| Formula | Symmetry | System | Method | Remark | Result |
|---|---|---|---|---|---|
| Ti-doped monoclinic ZrO₂ (P21/c) with 6.25% of cation sites substituted | - | epitaxially strained to the (001) plane of the polar phase at 0% biaxial strain, in its own lowest-energy orientation, single Zr₃₀Ti₂O₆₄ SQS | PBEsol | not checked against measurements | shortest axis of the pseudocubic unit cell 5.030 Å; intermediate axis length of the pseudocubic unit cell 5.249 Å; pseudocubic long-axis length 5.266 Å |
| SiMe4 adsorbed on a free monolayer of MoS2 | - | coverage 0.72 per nm², intact | ωB97M-V//r²SCAN+rVV10 | not checked against measurements | E_ads (negative for stable adsorption) -0.43 eV |
| H₃O⁺-mediated Si–N hydrolysis in the SiN_x cluster model Si(NH₂)(OH)₂-NH₂ in aqueous acid | - | plus 3 explicit H2O, etchant conc. 1 M, proceeding associatively | PBE0-D3(BJ)/SMD//B3LYP-D4 | this method missed its lab check; the change with temperature is unreliable; ωB97M-V's Si-N barriers are far below those from measured etch rates | log10 of the Eyring rate constant per bond (s⁻¹) at 80 °C and 1 M etchant 8.1; log10 of the Eyring rate constant per bond (s⁻¹) at 160 °C and 1 M etchant 9.2 |
| Al(N(CH3)2)(CH3)2 adsorbed on Al-terminated Al3Ta(110) | - | - | optB88-vdW//rev-vdW-DF2 | the same calculation in rev-vdW-DF2 missed its lab check on binding energies; some starts fell apart, so it may be short-lived | Gibbs free energy change on adsorption (harmonic) at 200 °C and 10 Pa -0.39 eV; Gibbs free energy change on adsorption (harmonic) at 300 °C and 10 Pa -0.07 eV; Gibbs free energy change on adsorption (harmonic) at 400 °C and 10 Pa 0.24 eV |
| CuAl | C2/m | site-exchange disorder, LRO parameter 0.00, ordered = 1, random = 0 | PBEsol | the lattice partly rebuilt itself on relaxing; a cell changed shape, which a film might not allow; not fully relaxed | rms displacement u_rms of atoms from their lattice sites 0.86 Å; largest principal strain against the perfect crystal at equal volume (in any cell, uncertain by up to 2 points) 6.1 % |
| pair of neutral H and Ag atoms in vacuum | - | lowest-energy electronic solution found, head-on encounter, energy as E_CM | scalar-relativistic Hartree-Fock | not checked against measurements | minimum interatomic separation R_min in a collision at 1000 eV 0.1945 Å; minimum interatomic separation R_min in a collision at 3000 eV 0.1044 Å |
| amorphous In-Ga-Zn-O (In:Ga:Zn = 3:1:2) | - | In atom (bonded to 6 O at 2.06 to 2.57 Å), pristine structure from quench run 7 | LAK on r²SCAN geometries | such values missed their lab check, which had only other elements; a learned potential made the glass | QCC C_Q for In-115 -345 MHz |
| 4H-SiC | P63mc | interstitial Ag, net spin 1 μB at charge +2 and 0 μB at charge +1, in a metastable form at charge +1 | HSE06 | such barriers missed their lab check, and real ones can be far lower | E_b (Marcus), hole capture, q = +1 0.06 eV |
| rutile SnO2 | P42/mnm | Fe on Sn's site, charge +1, spin 3/2, about D2h symmetry, nucleus: O with 1 Fe at 1.90 Å and 2 Sn at 2.12 to 2.15 Å, 1.9 Å from the atom with the most spin, mean of 4 alike | HSE06 | the ground state is unsure | integrated p spin density inside the atomic PAW sphere -0.019 electrons |
| gas-phase dissociative electron attachment e⁻ + Al(O)Me → AlO + CH3⁻ | - | - | PBE0-D3(BJ)//ωB97X-D3(BJ) | not checked against measurements | thermochemical onset at 0 K 3.08 eV |
| layered hexagonal (held flat) AlN with In on 33.3% of the cation sites | - | clamped to the wurtzite phase's (0001) plane at -1% biaxial strain, one quasi-random Al32In16N48 cell | HSE06 on r²SCAN+rVV10 geometries | not checked against measurements | energy difference from the wurtzite film, E − E_film(wurtzite) 582.6 meV per formula unit |
| methylated amorphous SiO2 (a model of SiOCH), with 2.8 Si-CH3 and 1.4 OH per nm² | - | pentakis(dimethylamido)tantalum adsorbed on a full inhibitor layer of bis(dimethylamino)dimethylsilane (bound by SiMe2(NMe2)2 + H* → SiC4H12N* + C2H7N; 0.7 per nm²), 1.45 nm² cell | transition-state theory on r²SCAN+rVV10 | not checked against measurements; one patch of a glass that a learned potential made; the slab may have a lower form; with estimated vibrations | log10 of the molecular desorption rate constant in s⁻¹ at 150 °C 12.1 |
| amorphous indium-gallium oxide (1:1 In:Ga) | - | O atom (neighbours In at 2.10 Å (which has 7 O), In at 2.10 Å (5 O), In at 2.17 Å (4 O), In at 2.28 Å (7 O); 2.95 Å from the defect) at an O vacancy (charge +1; the missing O was bonded to 3 In and 1 Ga; nearest metals Ga at 2.1 Å, In at 2.1 Å, In at 2.3 Å, In at 2.5 Å and Ga at 3.3 Å) | r²SCAN | not checked against measurements; a learned potential made the glass; this form is never the stable one in HSE06 | one-third of the trace of the ¹⁷O hyperfine tensor -67.6 MHz; smallest-magnitude ¹⁷O A-tensor principal component -56.6 MHz; intermediate-magnitude ¹⁷O A-tensor principal component -57.1 MHz; ¹⁷O hyperfine tensor eigenvalue of greatest magnitude -89.0 MHz |
| polar orthorhombic (Pca21) HfO2 with Y on 3.12% of the cation sites, Gd on 3.12% of the cation sites and compensating vacancies on 1.56% of the O sites | - | stress-free, one quasi-random Hf30YGdO63 cell | HSE06 on r²SCAN+rVV10 geometries | not checked against measurements; 4f levels left out | calculated bandgap (counting any defect levels) 4.91 eV |
| isolated slab with 8 metal-atom layers built from bulk ferroelectric Pca21 ZrO₂ in the (011) orientation | - | c-axis polarization, 1 H₂O added to each side of the slab, in-plane cell area 38 Å² | PBEsol on r²SCAN+rVV10 geometries | the same calculation in r2SCAN+rVV10 missed its lab check; includes the effect of the field from its faces' net charge; it may have no barrier to the lower form; rough, as the bare film leaves this phase; only metastable | E_ads per H₂O on the clean slab (negative if exothermic) -0.809 eV |
| gas-phase dissociation ZrMeCl3⁺ → ZrCl3 + CH3⁺ | - | - | ωB97M-V//ωB97X-D3(BJ) | not checked against measurements | dissociation energy at 0 K 3.08 eV |